Simulation summary

According to PET-MAD-S 1.6+D3(BJ) (machine-learned potential), TiSnPtS$_6$ [R3] (external pressure of 8 GPa) has a lowest zone-centre optic mode frequency (negative when imaginary) of 75.66 cm⁻¹.

At the DFT-PBEsol level, ScTiB$_4$ [Immm] shows a lowest zone-centre optic mode frequency (negative when imaginary) of 306.6 cm⁻¹, an electron-phonon coupling parameter of 0.220 and an electron mean free path at room temperature of 18.82 nm.

According to r2SCAN+D3(BJ)-ATM, Sn$_3$GeO$_8$ [P-4m2] has a lowest zone-centre optic mode frequency (negative when imaginary) of 53.64 cm⁻¹, a mean clamped-ion dielectric constant of 3.784, an orientationally averaged refractive index in the long-wavelength limit of 1.945 and a birefringence Δn (n$_e$ − n$_o$) of 0.021.

According to SG4, Mg3Au2In [P4/mmm] has a lowest zone-centre optic mode frequency (negative when imaginary) of 54.73 cm⁻¹.

At the PET-OMAD-S (machine-learned potential) level, Sn$_3$NO$_4$F$_3$ [R3] (external pressure of 10 GPa) shows a lowest zone-centre optic mode frequency (negative when imaginary) of 74.64 cm⁻¹.

According to DFT-r2SCAN, CaBi2ZrO6 [R3] has a lowest zone-centre optic mode frequency (negative when imaginary) of 74.79 cm⁻¹, a mean clamped-ion dielectric constant of 5.068, an orientationally averaged refractive index in the long-wavelength limit of 2.251 and a birefringence Δn (n$_e$ − n$_o$) of -0.067.

According to DFT-r2SCAN, Au$_2$SnGeTe$_4$ [Fmm2] (lattice parameters set to Ag$_2$SnGeTe$_4$ values) has a lowest zone-centre optic mode frequency (negative when imaginary) of -26.47 cm⁻¹.

According to DFT-r2SCAN, Cu4SnPbTe6 [Cm] has a lowest zone-centre optic mode frequency (negative when imaginary) of 34.08 cm⁻¹.